First-principles data

crystal & space group & method & E$_f$ [eV atom⁻¹] \\
\hline
rhombohedral Ag$_2$Bi$_4$Se$_7$ & R$\bar{3}$m & r²SCAN+rVV10 & -0.33 \\
monoclinic Sr$_2$Mo$_2$O$_5$ & C2/m & r2SCAN meta-GGA & -2.48 \\
triclinic Zn$_3$InGaN$_4$ & P1 & r2SCAN meta-GGA & -0.15 \\
orthorhombic RbFeF$_4$ & Pmmn & r²SCAN+U & -2.83 \\
monoclinic BeAl$_2$Ge$_2$As$_4$ & Pc & r²SCAN+rVV10 & -0.35 \\
monoclinic Cd$_6$BeNiCr$_{16}$S$_{32}$ & Cm & r2SCAN meta-GGA & -0.99 \\
tetragonal Fe$_4$C & I4/mmm & r2SCAN meta-GGA & 0.15 \\
monoclinic Mg$_4$NiMn$_3$O$_8$ & C2/m & r²SCAN+U & -2.40 \\
tetragonal GaTiSbO$_6$ & P4$_2$nm & r²SCAN+rVV10 & -2.36 \\
tetragonal Ti$_4$Mn$_5$Al & P4/m & r2SCAN meta-GGA & -0.18 \\
monoclinic RuIrO$_3$ & Pm & r2SCAN meta-GGA & -0.94 \\
HgZnS2 & Pna21 & r²SCAN+rVV10 & -0.58 \\